Computed values

La-Pd-In-Sn compound La2Pd3InSn4 [No. 115] / r²SCAN+SOC / density of states within about 0.4 eV of the Fermi level: 0.375 states/eV per atom